We ran harmonic transition-state theory on rev-vdW-DF2 on Ir(hfac)* → Ir(CF₃C(O)CC(CF₃)O)* + H* over Ir(100), hfac being hexafluoroacetylacetonate (hfac: hexafluoroacetylacetonate) (remark: this method missed its lab check on barriers) and found that its log10 of the forward rate constant in s⁻¹ (200 °C) is 6.3, its log10 of the forward rate constant in s⁻¹ (300 °C) is 7.6, its log10 of the forward rate constant in s⁻¹ (400 °C) is 8.6 and its log10 of the backward rate constant in s⁻¹ (300 °C, per site at unit coverages) is 2.9. When the reaction Ru(C6H6)(chd)* → Ru(cyclo[CCHCHCHCHCH])(chd)* + H* on Ru(10-15) precovered with 1.2 chd per nm² (1.69 nm² cell, chd: 1,3-cyclohexadiene) is calculated with harmonic transition-state theory on rev-vdW-DF2 (remark: this method missed its lab check on clean surfaces' barriers; an adsorbate's ring lies on the surface, and has nearly left its metal; may be too fast, as any rise to the separated fragments isn't counted), the log10 of the forward rate constant in s⁻¹ (200 °C) is 7.5, the log10 of the forward rate constant in s⁻¹ (300 °C) is 8.5 and the log10 of the forward rate constant in s⁻¹ (400 °C) is 9.2. We ran harmonic transition-state theory on RPBE//rev-vdW-DF2 on the elementary step CH₃CCHC* + * → CH₂CCHC* + H* on Rh(100) and found that its log10 of the forward rate constant in s⁻¹ (200 °C) is 5.9, its log10 of the forward rate constant in s⁻¹ (300 °C) is 7.1, its log10 of the forward rate constant in s⁻¹ (400 °C) is 7.9 and its log10 of the backward rate constant in s⁻¹ (300 °C, per site at unit coverages) is 6.5. We ran harmonic transition-state theory on r2SCAN+rVV10//rev-vdW-DF2 on the reaction Mo(CH2CHCH2)Cp(CO)2* → Mo(CH2CHCH2)(CO)2* + (Cp)* on Mo(110) precovered with 1.1 (Cp) per nm² (1.75 nm² cell) (remark: the same calculation in rev-vdW-DF2 missed its lab check on clean surfaces' barriers; it may split as it lands; the saddle has no imaginary mode on a rigid slab; a lower path may have been missed; DFT didn't follow the whole path; may be too fast, as any rise to the separated fragments isn't counted) and found that its log10 of the forward rate constant in s⁻¹ (200 °C) is -8.0, its log10 of the forward rate constant in s⁻¹ (300 °C) is -4.4 and its log10 of the forward rate constant in s⁻¹ (400 °C) is -1.8. We ran harmonic transition-state theory on r2SCAN+rVV10//rev-vdW-DF2 on the reaction SiCl4* → SiCl3* + Cl* on Si-terminated CoSi2(111) precovered with 9.0 Cl per nm² (1.12 nm² cell) (remark: the same calculation in rev-vdW-DF2 missed its lab check on clean surfaces' barriers; the surface itself rearranges; the barrier may be too high, as the path starts above the reactants' lowest state; the saddle has no imaginary mode on a rigid slab; the layer rearranges into a higher form than its reference, and a lower one may exist; may include a further rebuilding of the surface; the saddle is mainly another motion than the bond's breaking; may be too fast, as any rise to the separated fragments isn't counted) and found that its log10 of the forward rate constant in s⁻¹ (200 °C) is -30.9, its log10 of the forward rate constant in s⁻¹ (300 °C) is -23.5 and its log10 of the forward rate constant in s⁻¹ (400 °C) is -18.2. We ran harmonic transition-state theory on rev-vdW-DF2 on dmap dissociation from adsorbed Al(C₂H₅)₂(dmap) on Al-terminated NiAl(100) (dmap: 1-dimethylamino-2-propoxide) (remark: this method missed its lab check on barriers) and found that its log10 of the forward rate constant in s⁻¹ (200 °C) is 9.3, its log10 of the forward rate constant in s⁻¹ (300 °C) is 10.0, its log10 of the forward rate constant in s⁻¹ (400 °C) is 10.5, its log10 of the backward rate constant in s⁻¹ (300 °C, per site at unit coverages) is 6.4 and its log10 of the reaction probability per collision from the gas (300 °C) is 0.0. We ran harmonic transition-state theory on rev-vdW-DF2 on the reaction HCl* → Cl* + H* on Al/Cu-terminated θ-CuAl2(101) (remark: this method missed its lab check on barriers) and found that its log10 of the forward rate constant in s⁻¹ (200 °C) is 11.9, its log10 of the forward rate constant in s⁻¹ (300 °C) is 11.9, its log10 of the forward rate constant in s⁻¹ (400 °C) is 11.8, its log10 of the backward rate constant in s⁻¹ (300 °C, per site at unit coverages) is -0.4 and its log10 of the reaction probability per collision from the gas (300 °C) is -0.3. We ran harmonic transition-state theory on rev-vdW-DF2 on CH₃CHCHC(CH₃)O* → CH₃CCHC(CH₃)O* + H* on Al/Ru-terminated RuAl(110) (remark: this method missed its lab check on barriers) and found that its log10 of the forward rate constant in s⁻¹ (200 °C) is 8.5, its log10 of the forward rate constant in s⁻¹ (300 °C) is 9.4, its log10 of the forward rate constant in s⁻¹ (400 °C) is 10.0, its log10 of the backward rate constant in s⁻¹ (300 °C, per site at unit coverages) is 8.1 and its log10 of the reaction probability per collision from the gas (300 °C) is 0.0. When CNH₂* → CNH* + H* on Al/Cu-terminated η2-CuAl(001) (axes b < c < a) is calculated with harmonic transition-state theory on r2SCAN+rVV10//rev-vdW-DF2 (remark: the same calculation in rev-vdW-DF2 missed its lab check on barriers), the log10 of the forward rate constant in s⁻¹ (200 °C) is 0.7, the log10 of the forward rate constant in s⁻¹ (300 °C) is 2.9, the log10 of the forward rate constant in s⁻¹ (400 °C) is 4.4 and the log10 of the backward rate constant in s⁻¹ (300 °C, per site at unit coverages) is 2.4. When the reaction AlBr* + H* → Al* + HBr* on Al-terminated D023-ZrAl3(110) is calculated with harmonic transition-state theory on RPBE//rev-vdW-DF2 (remark: the path's real top is probably higher; only an estimate, as no saddle converged), the log10 of the forward rate constant in s⁻¹ (200 °C, per site at unit coverages) is -3.7, the log10 of the forward rate constant in s⁻¹ (300 °C, per site at unit coverages) is -0.5, the log10 of the forward rate constant in s⁻¹ (400 °C, per site at unit coverages) is 1.7 and the log10 of the backward rate constant in s⁻¹ (300 °C, per site at unit coverages) is 11.7. We ran harmonic transition-state theory on optB88-vdW//rev-vdW-DF2 on the decomposition of SiCl₂* to SiCl* + Cl* over silicon-terminated Mo₃Si(110) with preadsorbed oxygen (11.8 atoms/nm²) (supercell area of 1.35 nm²) (remark: the same calculation in rev-vdW-DF2 missed its lab check on clean surfaces' barriers; the surface itself rearranges; the layer rearranges into a higher form than its reference, and a lower one may exist; the layer has a lower arrangement that the search missed; the saddle has no imaginary mode on a rigid slab) and found that its log10 of the forward rate constant in s⁻¹ (200 °C) is 7.3, its log10 of the forward rate constant in s⁻¹ (300 °C) is 8.2 and its log10 of the forward rate constant in s⁻¹ (400 °C) is 8.8. When SiClI* → SiCl* + I* on the Mo/Si-terminated (110) surface of tetragonal MoSi₂ is calculated with harmonic transition-state theory on rev-vdW-DF2 (remark: this method missed its lab check on barriers; no saddle, as the path falls straight to the products), the log10 of the forward rate constant in s⁻¹ (200 °C) is 11.2, the log10 of the forward rate constant in s⁻¹ (300 °C) is 11.5, the log10 of the forward rate constant in s⁻¹ (400 °C) is 11.6 and the log10 of the backward rate constant in s⁻¹ (300 °C, per site at unit coverages) is 10.3. When Al(C₂H₅)₃* ⟶ Al(C₂H₅)₂* + C₂H₅* on Al/Sc-terminated Al₃Sc(111) with an Cl areal density of 6.9 atoms per nm² (supercell area of 1.16 nm²) is calculated with harmonic transition-state theory on rev-vdW-DF2 (remark: this method missed its lab check on clean surfaces' barriers; the layer rearranges into a higher form than its reference, and a lower one may exist; may be too fast, as any rise to the separated fragments isn't counted), the log10 of the forward rate constant in s⁻¹ (200 °C) is 6.0, the log10 of the forward rate constant in s⁻¹ (300 °C) is 6.7 and the log10 of the forward rate constant in s⁻¹ (400 °C) is 7.2. When the elementary step N₂O* + * → NO* + N* on Pt(111) is calculated with harmonic transition-state theory on rev-vdW-DF2 (remark: this method missed its lab check on barriers; an earlier saddle may be higher), the log10 of the forward rate constant in s⁻¹ (200 °C) is 8.6, the log10 of the forward rate constant in s⁻¹ (300 °C) is 9.1, the log10 of the forward rate constant in s⁻¹ (400 °C) is 9.4, the log10 of the backward rate constant in s⁻¹ (300 °C, per site at unit coverages) is 1.6 and the log10 of the reaction probability per collision from the gas (300 °C) is -4.3. When the reaction WCl6* + Si* → WCl5* + SiCl* on Si-terminated tetragonal WSi2(112) precovered with 14.5 Si per nm² (1.24 nm² cell) is calculated with harmonic transition-state theory on r2SCAN+rVV10//rev-vdW-DF2 (remark: the same calculation in rev-vdW-DF2 missed its lab check on clean surfaces' barriers; the layer rearranges into a lower form than its reference; an adsorbed state may be short-lived; the surface itself rearranges; the search may have missed a lower arrangement of the layer), the log10 of the forward rate constant in s⁻¹ (200 °C, per site at unit coverages) is 1.5, the log10 of the forward rate constant in s⁻¹ (300 °C, per site at unit coverages) is 3.5 and the log10 of the forward rate constant in s⁻¹ (400 °C, per site at unit coverages) is 4.9. We ran harmonic transition-state theory on rev-vdW-DF2 on cleavage of Ti(CH₃)Cl₃* into Ti(CH₂)Cl₃* + H* on a C54-type TiSi₂(111) slab terminated by Si and pre-covered by 17.6 H per nm² (supercell area of 1.36 nm²) (remark: this method missed its lab check on clean surfaces' barriers; the surface itself rearranges; the layer rearranges into a higher form than its reference, and a lower one may exist; it may split as it lands; the layer has a lower arrangement that the search missed; the search may have missed a lower arrangement of the layer; may include a further rebuilding of the surface; may be too fast, as any rise to the separated fragments isn't counted) and found that its log10 of the forward rate constant in s⁻¹ (200 °C) is -1.4, its log10 of the forward rate constant in s⁻¹ (300 °C) is 1.1 and its log10 of the forward rate constant in s⁻¹ (400 °C) is 2.9. We ran harmonic transition-state theory on optB88-vdW//rev-vdW-DF2 on the reaction AlCl3* → AlCl2* + Cl* on Al-terminated γ-TiAl(110) precovered with 17.5 Al per nm² (supercell area of 1.37 nm²) (remark: the same calculation in rev-vdW-DF2 missed its lab check on clean surfaces' barriers; may be too fast, as any rise to the separated fragments isn't counted) and found that its log10 of the forward rate constant in s⁻¹ (200 °C) is 9.9, its log10 of the forward rate constant in s⁻¹ (300 °C) is 10.4, its log10 of the forward rate constant in s⁻¹ (400 °C) is 10.8 and its log10 of the reaction probability per collision from the gas (300 °C) is 0.0. When the reaction C6H6* → cyclo[CCHCHCHCHCH]* + H* on Si/Ti-terminated Ti5Si3(0001) is calculated with harmonic transition-state theory on RPBE//rev-vdW-DF2 (remark: the program warned about an electronic state), the log10 of the forward rate constant in s⁻¹ (200 °C) is 2.6, the log10 of the forward rate constant in s⁻¹ (300 °C) is 4.4, the log10 of the forward rate constant in s⁻¹ (400 °C) is 5.7, the log10 of the backward rate constant in s⁻¹ (300 °C, per site at unit coverages) is -1.5 and the log10 of the reaction probability per collision from the gas (300 °C) is -9.1. When dissociation of adsorbed C₂H₆ into 2 adsorbed CH₃ on the Al-terminated Ni₂Al₃(10-11) surface is calculated with harmonic transition-state theory on rev-vdW-DF2 (remark: this method missed its lab check on barriers), the log10 of the forward rate constant in s⁻¹ (200 °C) is -9.9, the log10 of the forward rate constant in s⁻¹ (300 °C) is -5.9, the log10 of the forward rate constant in s⁻¹ (400 °C) is -3.1, the log10 of the backward rate constant in s⁻¹ (300 °C, per site at unit coverages) is -13.5 and the log10 of the reaction probability per collision from the gas (300 °C) is -17.7. We ran harmonic transition-state theory on r2SCAN+rVV10//rev-vdW-DF2 on HfHF* → HfF* + H* on Hf/N-terminated HfN(100) (remark: the same calculation in rev-vdW-DF2 missed its lab check on barriers) and found that its log10 of the forward rate constant in s⁻¹ (200 °C) is -0.2, its log10 of the forward rate constant in s⁻¹ (300 °C) is 2.1, its log10 of the forward rate constant in s⁻¹ (400 °C) is 3.8 and its log10 of the backward rate constant in s⁻¹ (300 °C, per site at unit coverages) is 8.0. When the elementary step C₂H₆* + * → C₂H₅* + H* on W(110) is calculated with harmonic transition-state theory on r2SCAN+rVV10//rev-vdW-DF2 (remark: the same calculation in rev-vdW-DF2 missed its lab check on barriers), the log10 of the forward rate constant in s⁻¹ (200 °C) is 6.6, the log10 of the forward rate constant in s⁻¹ (300 °C) is 7.5, the log10 of the forward rate constant in s⁻¹ (400 °C) is 8.1, the log10 of the backward rate constant in s⁻¹ (300 °C, per site at unit coverages) is -1.0 and the log10 of the reaction probability per collision from the gas (300 °C) is -4.0. We ran harmonic transition-state theory on r2SCAN+rVV10//rev-vdW-DF2 on the reaction CHCHCCHC* → CHCCHC* + CH* on Si-terminated HfSi(210) (axes b < c < a) (remark: the same calculation in rev-vdW-DF2 missed its lab check on barriers) and found that its log10 of the forward rate constant in s⁻¹ (200 °C) is -3.8, its log10 of the forward rate constant in s⁻¹ (300 °C) is -0.7, its log10 of the forward rate constant in s⁻¹ (400 °C) is 1.4 and its log10 of the backward rate constant in s⁻¹ (300 °C, per site at unit coverages) is 4.4. We ran harmonic transition-state theory on optB88-vdW//rev-vdW-DF2 on the reaction Co(tmeda)Cl2* → Co(tmeda)Cl* + Cl* on Co/Si-terminated CoSi(100) precovered with 5.1 CH3 per nm² (1.56 nm² cell, tmeda: tetramethylethylenediamine) (remark: the same calculation in rev-vdW-DF2 missed its lab check on clean surfaces' barriers; the barrier may be too high, as the path starts above the reactants' lowest state; may be too fast, as any rise to the separated fragments isn't counted) and found that its log10 of the forward rate constant in s⁻¹ (200 °C) is 3.2, its log10 of the forward rate constant in s⁻¹ (300 °C) is 4.7, its log10 of the forward rate constant in s⁻¹ (400 °C) is 5.8 and its log10 of the reaction probability per collision from the gas (300 °C, if the layer doesn't block it) is 0.0. When the formation of B* and Me-amd* from BN(C(CH₃)(NCH₃))(CH₃)* on the (0001) facet of Co (Me-amd: N,N'-dimethylacetamidinate) is calculated with harmonic transition-state theory on RPBE//rev-vdW-DF2, the log10 of the forward rate constant in s⁻¹ (200 °C) is -8.2, the log10 of the forward rate constant in s⁻¹ (300 °C) is -4.6, the log10 of the forward rate constant in s⁻¹ (400 °C) is -2.1 and the log10 of the backward rate constant in s⁻¹ (300 °C, per site at unit coverages) is 10.0. When the reaction Cu(Cp)* → Cu* + (Cp)* on Cu(111) is calculated with harmonic transition-state theory on optB88-vdW//rev-vdW-DF2 (remark: the same calculation in rev-vdW-DF2 missed its lab check on barriers), the log10 of the forward rate constant in s⁻¹ (200 °C) is 7.3, the log10 of the forward rate constant in s⁻¹ (300 °C) is 8.2, the log10 of the forward rate constant in s⁻¹ (400 °C) is 8.8 and the log10 of the backward rate constant in s⁻¹ (300 °C, per site at unit coverages) is 9.8.